low-density amorphous InGaZnO₄ (5.24 g/cm³), In atom (bonded to 5 O at 2.03 to 2.54 Å), non-defective cell, melt-quench realization 8 by r²SCAN with semicore states (remark: such values missed their lab check, which had only other elements; a learned potential made the glass) → ¹¹⁵In quadrupolar coupling constant C_Q -286 MHz